Simulation summary

ThCr2Si2-type BaCu2S2 was studied in WC, where its calculated energy gap between occupied and unoccupied states equals 0.457 eV.